First-principles data

Q: What does DD-r²SCAN give for Cl on C's site next to a vacancy of C in 4H-SiC in P63mc (on the hexagonal site of C and the hexagonal site of C, net spin 1 μB at charge 0 and 0 μB at charge -1) (remark: such values missed their lab check)?
A: The emission FWHM at 0 K for hole capture in charge state -1 is 0.50 eV.

Q: What does DFT-HSE06 give for a substitutional Pd impurity in Si (net spin 1 μB at charge +1 and 0 μB at charge 0) (remark: the spin is unsure; such values missed their lab check)?
A: The emission FWHM at 0 K for hole capture in charge state 0 is 0.11 eV.

Task: estimate the DD-r²SCAN result for O-site S in m-HfO2 (on the O site with 3 Hf neighbours at a mean 2.08 Å, net spin 1 μB at charge +5 and 0 μB at charge +4) (remark: it has rearranged away from the named sites; one charge is never the lowest (negative U); the same atoms are lower as another defect; an unsure charge correction; such values missed their lab check).
Answer: free-to-bound emission linewidth at 0 K (electron capture in charge state +5) 0.50 eV

Task: estimate the DD-r²SCAN result for the Sn–vacancy complex (Sn_Ga–V_N) in GaN (net spin 1 μB at charge +1 and 0 μB at charge 0) (remark: a lower electronic state was found; such values missed their lab check).
Answer: emission FWHM at 0 K for hole capture in charge state 0 0.38 eV